* O3 adsorbed at the bare (0001) face of β-Si3N4, coverage 0.67 per nm², reacted: split into O (on Si) and O2 (on N and Si), 1 O-O bond opened: ωB97M-V//r2SCAN+rVV10 (remark: not checked against measurements; the surface is metastable, as it has a lower form; other products may be lower) reactive adsorption energy from the gas (negative if exothermic) -5.64 eV
* gas-phase protolysis Ir(acac)(CO)2 + HI → IrI(CO)2 + Hacac, Hacac: acetylacetone (enol), acac: acetylacetonate: PBE0-D3(BJ)//ωB97X-D3(BJ) (remark: the same calculation in ωB97M-V missed its lab check on activation energies; the saddle lies below the separated products) activation enthalpy at 298 K (from separated reactants, singlet path) 45.3 kJ/mol
* Cl⁺ fragment ion production via e⁻ + CuClBr → CuBr + Cl⁺ + 2e⁻ in the gas phase: ωB97M-V//ωB97X-D3(BJ) (remark: not checked against measurements; the double hybrid and the other functionals disagree) thermochemical threshold energy at 0 K 15.51 eV
* half-monolayer (2×1) phase of O in triply coordinated sites on Mo(110), F atom (bonded to Mo; F-Mo 1.84 Å; one of 2 alike) of intact adsorbed MoF6, coverage 0.89 per nm²: RPBE ΔSCF on r2SCAN+rVV10 geometries (remark: not checked against measurements; partly dissociated, with a bond stretched by over 18%; at best metastable, as a reacted form is lower; a bond of the surface opens) core-level F 1s binding-energy shift (relative to F bonded to Mo in gaseous MoF6, after adding the adsorbate-free surface's work function) -4.20 eV
* α-cristobalite SiO2(101) with 4.9 single silanols per nm², reaction O-SiH2I* + H → O-SiH2* + HI (ligand's removal by a hydrogen atom; following O-H* + SiH2I2 → O-SiH2I* + HI; the grafted Si is bonded to one O of the surface), 1.63 nm² cell: r2SCAN+rVV10 change in the cell's outward dipole (after the step, with any gaseous product gone, from the surface before the step) 0.01 e Å
* Si0.5Ge0.5(100)(2×1) with one H at each end of every dimer, after taking up 0.8 × 10¹⁴ HCl/cm², recoil ejection of SiH2 from the surface, kick along the outward normal to the group SiH2 as a whole, which has 2 Si-Si bonds to the surface and whose Si lies 1.84 Å below the highest atom, 1.22 nm² cell at 0 K: HSE06 on r2SCAN geometries (remark: not checked against measurements) frozen-atom removal energy (to take neutral SiH2 far away with every atom frozen) 5.09 eV
* monoclinic IGZO (InGaZnO4) (space group #10), complex of an Al-for-Zn substitution and a N-for-O substitution, with its cations ordered, in its lowest form at each charge: DD-r2SCAN (remark: not checked against measurements) relaxation volume (charge +1, Fermi level at the valence band top) -0.3 Å³, relaxation volume (charge +1, Fermi level at the conduction band bottom) 3.3 Å³
* body-centered cubic tungsten, Mg–vacancy pair, in the lowest form on its migration path: PBEsol (remark: this method missed its lab check) relaxation volume -4.6 Å³
* BH3 on Ni(111): RPBE//rev-vdW-DF2 (remark: the same calculation in rev-vdW-DF2 missed its lab check on binding energies) harmonic free energy of adsorption at 10 Pa (200 °C) -0.47 eV, harmonic free energy of adsorption at 10 Pa (300 °C) -0.22 eV, harmonic free energy of adsorption at 10 Pa (400 °C) 0.02 eV
* clean ruthenium (0001) versus OH-terminated amorphous TiO2 (4.1 OH/nm²), initial uptake of tricarbonyl(trimethylenemethane)ruthenium after the inhibitor acetic acid (100 Pa; a layer with a one-molecule gap in each cell wherever it stays), precursor at 10 Pa: transition-state theory on r2SCAN+rVV10 (no better than guessing on published processes) (remark: this method missed its lab check on sticking probabilities; first steps on ideal surfaces, not a film's selectivity; one patch of a glass that a learned potential made; this approach missed its lab check on selectivity; uptake on Ru(0001) is rough) log10 of the uptake rate on Ru(0001) over that on TiO2 (150 °C) -13.7
* polar orthorhombic HfO2 (space group Pca2₁), clamped to the polar phase's (101) plane at -3% biaxial strain, in its own lowest orientation: HSE06 on r2SCAN+rVV10 geometries (remark: not checked against measurements) calculated band gap 6.1 eV
* RhSi (space group Pnma), Si on Rh's site paired with one Rh vacancy: r2SCAN + transition-state theory with r2SCAN vibrations (remark: this method missed its lab check on diffusion in compounds; a lower path may exist) log10 of the defect's own diffusion coefficient in cm²/s at 300 °C (along c) -26.0